Calculated properties

RPBE//rev-vdW-DF2 gives the decomposition of *CH$_{3}$OH to *CH$_{3}$ and *OH on CH$_{2}$CHCH$_{2}$-modified Ir(211) (CH$_{2}$CHCH$_{2}$ coverage 1.8 nm⁻²) (surface cell area 1.09 nm²) (remark: not checked against measurements) a reaction energy (each species adsorbed separately) of -1.03 eV. r2SCAN on r2SCAN+rVV10 geometries predicts that a C atom (bonded to 3 H and C; one of 2 alike) of intact adsorbed Ru(EtCp)2 on clean monoclinic HfO$_{2}$(001) surface (adsorbate coverage of 0.95 per nm²) (remark: the surface is metastable, as it has a lower form; partly dissociated, with a bond stretched by over 18%; a bond of the surface opens) has a Bader charge of C (ground state) of 0.03 e, a Bader charge of C (with the core hole, counting its charge) of -1.08 e, an adsorbate's gain of Bader electrons with the core hole (which overstates the charge transfer) of 0.15 and a range of the initial-state C 1s shifts over the like atoms (highest less lowest) of 0.12 eV. r2SCAN predicts that an O atom (bonded to 2 In and 2 Ga; 2.75 Å from the defect) at an O vacancy holding two H (charge 0; as two H on metals; the missing O was bonded to 3 Ga; nearest metals Ga at 1.9 Å, Ga at 2.3 Å, Ga at 2.7 Å, Ga at 3.0 Å and Ga at 3.3 Å) in indium gallium oxide (amorphous, 1 In per 2 Ga) (remark: not checked against measurements; a learned potential made the glass; includes a lasting rearrangement of the glass; with the core hole its sign may differ) has an initial-state O 1s binding-energy shift (relative to its element's mean in the defect-free film) of 0.02 eV and an initial-state O 1s binding-energy shift (relative to the same atom without the defect) of -0.22 eV. rev-vdW-DF2 gives the elementary step CH$_{3}$OH* → CH$_{2}$OH* + H* on CH$_{3}$-covered Ru(0001) with 5.9 preadsorbed CH$_{3}$ per nm² (surface cell area 1.02 nm²) (remark: this method missed its lab check on clean surfaces' barriers; any barrier to entering the layer is left out) an energy of the transition state relative to the gas-phase reactant of 0.24 eV. PBEsol predicts that a $\mathrm{F_{i}}$-$\mathrm{Si_{Ge}}$ pair in germanium (Ge) (at the measured lattice, charge +1, C1 symmetry, local vibrational mode: the highest of 4, shared by the defect's Si and F) has a harmonic wavenumber (64-site cell, one k-point) of 603 cm-1. r2SCAN molecular dynamics gives the recoil ejection of Cl from the surface of H-terminated Si(111) (one H per surface Si) after addition of 3.5 HCl per nm² (single trajectory, topmost Cl bonded to 1 surface Si atom and given 4.271 eV of kinetic energy along the outward normal, 1.15 nm² supercell, T = 0 K) a gain in potential energy (at 293.94 fs) of 3.24 eV. HSE06 on r2SCAN geometries predicts that an O atom (neighbours Ga at 1.83 Å (which has 4 O), Ga at 1.83 Å (2 O), Zn at 2.00 Å (4 O); 2.89 Å from the defect) at an O vacancy holding one H (charge 0; as H on metal; the missing O was bonded to 1 Ga and 2 Zn; nearest metals Zn at 1.6 Å, Zn at 1.8 Å, Ga at 2.2 Å, Zn at 3.3 Å and Ga at 3.3 Å) in low-density amorphous InGaZnO$_{4}$ (5.53 g/cm³) (remark: not checked against measurements; a learned potential made the glass; this form is never the stable one in HSE06) has an isotropic ¹⁷O hyperfine coupling of -41.9 MHz, a principal ¹⁷O hyperfine value (smallest in size) of -27.6 MHz, a principal ¹⁷O hyperfine value (middle in size) of -27.8 MHz and a principal ¹⁷O hyperfine value (largest in size) of -70.2 MHz. r2SCAN on HSE06 geometries gives a $\mathrm{C_{i}}$-$\mathrm{Ti_{Si}}$ pair in 4H-carborundum (4H polytype, charge +1, spin 1/2, on the quasi-cubic site of Si, about Cs symmetry, nucleus: Si with 4 C at 1.86 to 1.93 Å, 4.54 Å from the atom with the most spin) (remark: this charge is never the stable one) a net spin on the atom (in its Voronoi cell) of 0.021 electrons. RPBE//rev-vdW-DF2 gives AlH(CH3)2 adsorbed on Al-terminated θ-CuAl2(001) precovered with 1.1 iPr-amd per nm² (1.83 nm² cell, iPr-amd: N,N'-diisopropylacetamidinate) (remark: the same calculation in rev-vdW-DF2 missed its lab check on clean surfaces; the clean surface's cell may differ in width) a change in adsorption energy from the clean surface (positive if weaker) of 0.43 eV. HSE06 gives a $\mathrm{V_{Al}}$-$\mathrm{Sc_{Al}}$ pair in aluminium nitride (AlN) (charge 0, spin 3/2, about Cs symmetry, nucleus: N with 3 Al at 1.88 to 1.91 Å, 3.5 Å from the atom with the most spin) an isotropic ¹⁴N hyperfine coupling a of 10.2 MHz, an axial ¹⁴N hyperfine coupling b (A∥ = a + 2b) of 11.0 MHz, a quadrupole coupling eQVzz/h of ¹⁴N of 4.65 MHz, a field-gradient asymmetry η of 0.08, a net spin on the atom (in its Voronoi cell) of 0.725 electrons and a net s spin on the atom (in its PAW sphere) of 0.020 electrons. HSE06 on r2SCAN geometries gives an In atom (neighbours O at 2.09, 2.10, 2.11, 2.23 and 2.38 Å; nearest metal In at 3.33 Å; 7.32 Å from the defect) at an O vacancy holding one H (charge 0; as H on metal; the missing O was bonded to 3 In; nearest metals In at 2.1 Å, In at 2.2 Å, In at 2.3 Å, Ga at 3.0 Å and Zn at 3.4 Å) in amorphous In-Ga-Zn oxide (In:Ga:Zn = 4:2:3) (remark: a learned potential made the glass; it may ionize in a larger cell; this form is never the stable one in HSE06) a net s spin on the atom (in its PAW sphere) of 0.002 electrons, a net p spin on the atom (in its PAW sphere) of 0.000 electrons and a net d spin on the atom (in its PAW sphere) of 0.000 electrons. DD-PBE0 on HSE06 geometries gives N on O's site next to N on O's site in MgO (Fm-3m) (charge -1, spin 1/2, about D2h symmetry, nucleus: O with 6 Mg at 2.08 to 2.14 Å, 3.02 Å from the atom with the most spin, mean of 8 alike) an isotropic ¹⁷O hyperfine coupling a of -0.45 MHz, an axial ¹⁷O hyperfine coupling b (A∥ = a + 2b) of -0.78 MHz, a quadrupole coupling eQVzz/h of ¹⁷O of 0.22 MHz and a net spin on the atom (in its Voronoi cell) of 0.003 electrons. HISS gives a regular Sn-Al bond with added 2 F near the interface of amorphous Al2O3 on SnO(001) (distance from interface 1 into the SnO: 0.7 Å) (remark: one site in one model; shallow levels aren't counted) a stable charge across the gap of SnO of 0.00 e. r2SCAN on r2SCAN+rVV10 geometries gives a surface Si atom (bonded to 3 Co and 2 Si, and to Cl and W of the adsorbate; level with the adsorbate-free surface's top heavy atom; one of 2 alike) beside intact adsorbed WCl5 on clean CoSi$_{2}$(111) surface with Si–Co–Si trilayer termination (adsorbate coverage of 0.91 per nm²) (remark: may be in another magnetic state; at best metastable, as a reacted form is lower) a Bader charge of Si (ground state) of 0.83 e and a Bader charge of Si (with the core hole, counting its charge) of -0.09 e. r2SCAN+rVV10 on rescaled rev-vdW-DF2 geometries predicts that outward diffusion of O at the TiN(100) surface (absorbed O (up to 2.15 Å deep) to adsorbed, each in its lowest-energy site, 1.4 atoms/nm²) (remark: not checked against measurements; a host atom moved far off its site) has an overall barrier (without zero-point energy) of 0.06 eV. HSE06 on r2SCAN geometries gives an O atom (bonded to 2 Ga and 2 Zn; 3.89 Å from the defect) at an O vacancy holding one H (charge +1; as H on metal; the missing O was bonded to 2 In and 2 Ga; nearest metals Ga at 1.9 Å, Ga at 2.4 Å, In at 2.4 Å, In at 2.8 Å and In at 3.4 Å) in amorphous In-Ga-Zn oxide (In:Ga:Zn = 2:3:1) (remark: such values missed their lab check; a learned potential made the glass) a quadrupole coupling C_Q of ¹⁷O of 3.77 MHz. DD-RSH-CAM gives the point defect $\mathrm{Cd_{Al}}$ in luzonite Ga$_{0.75}$Al$_{0.25}$As (atomically ordered alloy) (remark: may be too deep; this method missed its lab check) a transition level above valence band (0/-1) of 0.30 eV and a transition level below conduction band (0/-1) of 1.59 eV. r2SCAN gives α-Ga$_{2}$O$_{3}$:Ti (R-3c) with 1.56% of Ga replaced by Ti (6.5 × 10^20 cm^-3) (periodic charge-neutral dopants, lattice of the undoped crystal from r2SCAN, site point group 1, no spin-orbit coupling) (remark: not checked against measurements; another form is close in energy, and other methods may prefer it; dopant states pin the Fermi level, so the carrier count is an estimate) a Fermi level above the conduction band edge of 0.248 eV. HSE06 on r2SCAN+rVV10 geometries gives Gd-doped polar orthorhombic Hf$_{0.75}$Zr$_{0.25}$O$_{2}$ (Pca2₁) with Gd on 6.25% of cation sites and charge-compensating vacancies on 1.56% of O sites (σ = 0, one Hf$_{23}$Zr$_{7}$Gd$_{2}$O$_{63}$ SQS supercell, coherent polarization reversal with polar/spacer layer exchange) (remark: not checked against measurements) a switching barrier of 54.7 meV per formula unit. HSE06-D3//r2SCAN+rVV10 gives HBr adsorbed at the bare (001) face of monoclinic WO$_{3}$ (coverage 0.92 per nm², reacted: split into Br (on W) and H (on O), 1 Br-H bond opened) (remark: not checked against measurements; other products may be lower) a reactive adsorption energy from the gas (negative if exothermic) of -0.46 eV. TASK on r2SCAN geometries gives Al-doped MgZnO$_{2}$ (Pmc2₁), 6.25% Al_Mg, 1.3×10²¹ cm⁻³ (ordered alloy, periodic dopants in charge state q = 0, undoped lattice parameters from r2SCAN, w/o SOC) (remark: the same calculation in HSE06 missed its lab check) a theoretical change in the band gap (undoped host with as many electrons in jellium) of -0.095 eV, a rise of the absorption edge (undoped host with as many electrons in jellium) of 0.948 eV, an optical effective mass (undoped host with as many electrons in jellium) of 0.512 m_e and a unscreened plasma energy (undoped host with as many electrons in jellium) of 1.89 eV. HSE06 on r2SCAN geometries predicts that an H atom (neighbours Ga at 1.57 Å (which has 3 O); nearest O at 2.52 and 2.53 Å) at interstitial H (charge -1; as H on metal; nearest metals Ga at 1.6 Å, In at 2.5 Å, In at 2.8 Å, In at 3.0 Å and Ga at 3.2 Å) in indium gallium oxide (amorphous, 2 In per 1 Ga) (remark: such values missed their lab check, which had only other elements; a learned potential made the glass; usually not the lowest form at this charge) has a quadrupole coupling C_Q of ²H of 0.071 MHz and a field-gradient asymmetry η of 0.12. binary-encounter-Bethe (BEB) theory on G0W0 levels//ωB97X-D3(BJ) predicts that gaseous TeOBr2 (name: dibromooxotellurium) (remark: not checked against measurements) has a total electron-impact ionization cross section at 12 eV of 0.573 Å², a total electron-impact ionization cross section at 15 eV of 2.75 Å², a total electron-impact ionization cross section at 20 eV of 6.26 Å², a total electron-impact ionization cross section at 30 eV of 10.7 Å², a total electron-impact ionization cross section at 50 eV of 13.9 Å² and a total electron-impact ionization cross section at 70 eV of 14.3 Å². PBEsol gives the P21/c monoclinic phase of Hf$_{0.5}$Zr$_{0.5}$O$_{2}$ with Pr dopants at 6.25% of cation sites and charge-neutralizing O vacancies at 1.56% of sites (zero stress, one Hf$_{15}$Zr$_{15}$Pr$_{2}$O$_{63}$ special quasirandom structure (SQS)) (remark: not checked against measurements) an energy relative to the polar Pca21 phase of -33.1 meV per formula unit. HSE06 ΔSCF predicts that an N atom (bonded to 4 Ga at 1.93 to 1.97 Å; 3.2 Å from the defect's centre; 4.2 Å into the GaN from the interface at the Ga face (0001) of GaN) at an N vacancy (charge +1; 4.2 Å into the GaN from the interface at the Ga face (0001) of GaN) in a stack of coherent epitaxial film of Al$_{0.25}$Ga$_{0.75}$N on the (0001) surface of GaN (remark: atoms' shifts narrowly missed their lab check; one small model of the interface; the alloy is an ordered stand-in) has a core-level N 1s binding-energy shift (relative to the mean line inside the GaN without the defect) of 0.42 eV. HSE06-D3(BJ)//r2SCAN+rVV10 with a ωB97M-V cluster correction predicts that the etch step (*O)2SiF2 + H2O(g) → (*O)SiF2(OH) + *OH (H2O breaking the Si-O back bond; once the site has reacted with 1 HF) on a-SiO$_{2}$ surface at a coverage of 4.1 F nm⁻² (central Si with r(Si–F) = 1.56, 1.57 Å and r(Si–O) = 1.60, 1.60 Å before reaction, scissile bond 1.60 Å, A$_{cell}$ = 1.45 nm²) (remark: not checked against measurements; one patch of a glass that a learned potential made; one site of one small amorphous model; the surface is metastable, as it has a lower form) has an adsorption energy before reaction (negative if bound) of -0.43 eV and a reaction energy (from the separated reactants to the product) of -0.36 eV. PBEsol on r2SCAN+rVV10 geometries predicts that substitutional Gd on the Ga site at the 180° domain wall lying in the (21-30) plane of wurtzite GaN (stepped IDB* (a kink each 2½ cells), propagating through movement of those kinks, net defect charge 0, one defect in each 87 Å² of wall) (remark: not checked against measurements) has a binding energy to the wall (positive if they attract) of 0.135 eV and a size of its energy difference between the two domains of 0.000 eV. r2SCAN+rVV10 gives one Cl2 molecule in amorphous GeS2 (at one cell's lowest site, centred 3.15 Å from the nearest atom of the undisturbed glass, closest contact Cl to S 3.07 Å, at rest) (remark: a learned potential made the glass; for the intact gas, which may also react with the glass) a harmonic wavenumber of the guest with the glass held still (highest mode) of 430 cm-1, a harmonic wavenumber of the guest with the glass held still (2nd highest mode) of 130 cm-1, a harmonic wavenumber of the guest with the glass held still (3rd highest mode) of 110 cm-1, a harmonic wavenumber of the guest with the glass held still (4th highest mode) of 90 cm-1, a harmonic wavenumber of the guest with the glass held still (5th highest mode) of 60 cm-1 and a harmonic wavenumber of the guest with the glass held still (6th highest mode) of 60 cm-1. transition-state theory on RPBE with r2SCAN+rVV10's prefactor gives an individual Sb adatom at the Al(111) B-step with triangular microfacets (remark: the same calculation in r2SCAN+rVV10 missed its lab check on barriers) a rate per path of hopping along the step's foot (25 °C) of 8400 s⁻¹, a rate per path of hopping along the step's foot (100 °C) of 370000 s⁻¹, a rate per path of hopping along the step's foot (250 °C) of 2.7e+07 s⁻¹ and a rate per path of hopping along the step's foot (400 °C) of 2.9e+08 s⁻¹. HSE06 predicts that a $\mathrm{Li_{Ga}}$-$\mathrm{Be_{Ga}}$ pair in beta-gallium sesquioxide (charge 0, spin 1/2, on the Ga site with 4 O at a mean 1.84 Å and the Ga site with 4 O at a mean 1.84 Å, about C1 symmetry, nucleus: Ga with 6 O at 1.94 to 2.08 Å, 1.96 Å from the atom with the most spin) (remark: the isotropic part lacks core polarization) has a principal ⁶⁹Ga hyperfine value (smallest in size) of -58.8 MHz, a principal ⁶⁹Ga hyperfine value (middle in size) of -60.0 MHz and a principal ⁶⁹Ga hyperfine value (largest in size) of -60.7 MHz. r2SCAN on r2SCAN+rVV10 geometries predicts that intact adsorbed GaEt3 on bare β-Si3N4(0001) (coverage 0.67 per nm²) (remark: the surface is metastable, as it has a lower form; partly dissociated, with a bond stretched by over 18%; at best metastable, as a reacted form is lower) has a shift of the vacuum level by the adsorbate (relative to the adsorbate-free surface) of -1.14 eV. G0W0@ωB97X-D3(BJ)//ωB97X-D3(BJ) predicts that gaseous GaBr3(NHMe2) (name: tribromo(dimethylamine)gallium) (remark: not checked against measurements) has a binding energy of occupied level 2 (counted from the highest, with levels of like energy grouped) of 10.3 eV, a binding energy of occupied level 3 (counted from the highest, with levels of like energy grouped) of 10.6 eV, a binding energy of occupied level 4 (counted from the highest, with levels of like energy grouped) of 10.7 eV, a binding energy of occupied level 5 (counted from the highest, with levels of like energy grouped) of 11.9 eV, a binding energy of occupied level 6 (counted from the highest, with levels of like energy grouped) of 12.3 eV and a binding energy of occupied level 7 (counted from the highest, with levels of like energy grouped) of 14.7 eV.